DFT results

Mg3Zn5O8 (#156), +2% biaxial strain in the (11-20) plane
functional: rigid-ion Morse (force field)
volume per atom: 12 Å³/atom